Simulation summary

At the r2SCAN+rVV10 shifted to the HSE06 gap level, Au₂SeBr₃ in P-1 shows a calculated absorption edge offset above Eg of 0.10 eV, a photon energy hν at the 10 per micron onset of direct absorption of 0.98 eV, an absorption coefficient at 589 nm from direct transitions of 30 per μm and an ideal solar cell efficiency η (thickness L = 0.5 μm, direct absorption) of 23.3 %.

At the r2SCAN shifted to the HSE06 gap level, Ba2CuTeO6 in C2/m shows a photon energy hν at the 1 per micron onset of direct absorption of 3.47 eV, a calculated absorption edge offset above Eg of 0.09 eV, a photon energy hν at the 10 per micron onset of direct absorption of 4.02 eV, an absorption coefficient at 589 nm from direct transitions of 0.00 per μm and an ideal solar cell efficiency η (thickness L = 0.5 μm, direct absorption) of 1.3 %.